Within HLE17, PdSi2Y3Zn3(10-10) (space group P-62m, hexagonal) (5.9 Å film) is found to have a work function of 3.39 eV.